DFT results

bare (100) face of TiN, (1-ethyl-1,4-cyclohexadiene)(ethylbenzene)ruthenium adsorbed on a full inhibitor layer of trimethoxy(propyl)silane (bound by Si(nPr)(OMe)3 → SiC5H13O2* + CH3O*; 1.7 per nm²), less one molecule per cell,, at a gas pressure of 10 Pa, in a 1.78 nm² simulation cell / transition-state theory on r²SCAN+rVV10 (remark: not checked against measurements; with estimated vibrations) / log10 of the equilibrium fractional coverage by the intact molecule, ignoring reactions (250 °C) -4.6
clean Ru(0001) surface, RuO4 adsorbed on a full inhibitor layer of acetic acid (bound by AcOH → C2H3O2* + ½ H2; 7.6 per nm²), less one molecule per cell,, at a gas pressure of 10 Pa, in a 1.57 nm² simulation cell / transition-state theory on r²SCAN+rVV10 (remark: not checked against measurements; with estimated vibrations) / log10 of the equilibrium fractional coverage by the intact molecule, ignoring reactions (250 °C) 0.0
clean Cu(111) surface, tetrakis(dimethylamido)hafnium adsorbed on a full inhibitor layer of thiophene (bound by thiophene → C4H3S* + ½ H2; 4.7 per nm²), at a gas pressure of 10 Pa, in a 1.48 nm² simulation cell / transition-state theory on optB88-vdW//r²SCAN+rVV10 (remark: not checked against measurements; with estimated vibrations) / log10 of the equilibrium fractional coverage by the intact molecule, ignoring reactions (250 °C) -9.1
amorphous SiO2 with 4.1 OH per nm², triethylaluminium adsorbed on a full inhibitor layer of (dimethylamino)trimethylsilane (bound by SiMe3(NMe2) + H* → SiC3H9* + C2H7N; 2.8 per nm²), less one molecule per cell,, 1.45 nm² cell, gas at 10 Pa / transition-state theory on optB88-vdW//r²SCAN+rVV10 (remark: not checked against measurements; one patch of a glass that a learned potential made; the slab has a lower form; with estimated vibrations) / log10 of the equilibrium fractional coverage by the intact molecule, ignoring reactions (250 °C) -4.0
clean Mo(110) surface, HCOOH adsorbed, at a gas pressure of 10 Pa, in a 1.12 nm² simulation cell / transition-state theory on rev-vdW-DF2//r²SCAN+rVV10 (remark: this method missed its lab check on desorption) / log10 of the equilibrium fractional coverage by the intact molecule, ignoring reactions (250 °C) 0.0
bare C54-TiSi2(001), tricarbonyl(trimethylenemethane)ruthenium adsorbed on a full inhibitor layer of 3-hexyne (bound by hexyne → C6H9* + H*; 2.6 per nm²), less one molecule per cell,, 1.57 nm² cell, gas at 10 Pa / transition-state theory on optB88-vdW//r²SCAN+rVV10 (remark: not checked against measurements; the slab has a lower form; with estimated vibrations) / log10 of the equilibrium fractional coverage by the intact molecule, ignoring reactions (250 °C) -4.7
a-Si$_{3}$N$_{4}$ with an areal density of 4.3 per nm² for NH$_{2}$ and 4.3 per nm² for NH, tricarbonyl(trimethylenemethane)ruthenium adsorbed on a full inhibitor layer of 2,2,6,6-tetramethyl-3,5-heptanedione (enol) (bound by Hthd + NH2* → C11H19O2* + NH3; 1.7 per nm²), less one molecule per cell,, at a gas pressure of 10 Pa, in a 1.16 nm² simulation cell / transition-state theory on r²SCAN+rVV10 (remark: not checked against measurements; one patch of a glass that a learned potential made; the reference layer relaxed to a lower form; the slab has a lower form; with estimated vibrations) / log10 of the equilibrium fractional coverage by the intact molecule, ignoring reactions (250 °C) -7.1
amorphous HfO2 with 6.7 OH per nm², (cyclopentadienyl)tris(dimethylamido)hafnium adsorbed on a full inhibitor layer of butylamine (bound by BuNH2 + OH* → C4H10N* + H2O; 4.2 per nm²), 1.19 nm² cell, gas at 10 Pa / transition-state theory on r²SCAN+rVV10 (remark: not checked against measurements; one patch of a glass that a learned potential made; with estimated vibrations) / log10 of the equilibrium fractional coverage by the intact molecule, ignoring reactions (250 °C) -8.0